1. KInTe2O6 (Pnma): B3LYP computed energy band gap 4.72 eV
2. CaTe2O5 (P21/c): DFT-HSE06 computed energy band gap 4.85 eV